* Be4CuAl [F-43m], -4.5% biaxial strain in the (110) plane, other dimensions held: vdW-DF2 density of states within about 0.2 eV of the Fermi energy 0.130 states/eV per atom
* Zr₂Hf₃C₂N₃ [Cm, no. 8], (100) plane strained biaxially by -1.5%: DFT (PBE) density of states within about 0.2 eV of the Fermi energy 0.236 states/eV per atom, energy relative to the unstrained structure 9.771 meV per atom, ⟨σ_∥⟩ (tension positive) -8.500 GPa